PET-OMAD-S (machine-learned potential) run on W2AuAl5 (space group P4/mmm) finished: bulk modulus = 159 GPa
MACE-MPA-0+D3(BJ) (machine-learned potential) run on CdZnIn4O8 (space group F-43m) finished: bulk modulus = 137 GPa
PBE run on Ni2SSe (space group P-6m2) finished: bulk modulus = 126 GPa
PBE run on fcc platinum finished: bulk modulus = 250 GPa; vs experiment: bulk modulus 282.7 GPa (298 K)
PET-MAD-S 1.6+D3(BJ) (machine-learned potential) run on Ga5P3Sb2 (space group R3m) finished: bulk modulus = 67 GPa
PBE run on ScInN2 (space group P4/mmm) finished: bulk modulus = 169 GPa
SevenNet-l3i5 (machine-learned potential) run on InFe3O6 (space group R3) finished: bulk modulus = 175 GPa
SevenNet-l3i5 (machine-learned potential) run on MgCd2S3 (space group P3m1) finished: bulk modulus = 52 GPa
PET-OMat-S (machine-learned potential) run on MgCoO2 (space group P3m1) finished: bulk modulus = 120 GPa
MACE-MPA-0 (machine-learned potential) run on SrPdO2 (space group P4/mmm), on the lattice of BaPdO2 finished: bulk modulus = 55 GPa
MACE-MPA-0 (machine-learned potential) run on LuY2N3 (space group P-3m1) finished: bulk modulus = 160 GPa
LDA run on Cr3AlN (space group Pm-3m) finished: bulk modulus = 279 GPa
Stillinger-Weber (force field) run on Cd4Zn3S7 (space group Imm2) finished: bulk modulus = 70 GPa
SevenNet-0+D3(BJ) (machine-learned potential) run on HgZn5S4Se2 (space group Cm) finished: bulk modulus = 67 GPa
SevenNet-l3i5 (machine-learned potential) run on Ca2SiCO6 (space group R32) finished: bulk modulus = 66 GPa
PET-OMAD-S (machine-learned potential) run on Pt2Sb3 (space group P63/mmc) finished: bulk modulus = 115 GPa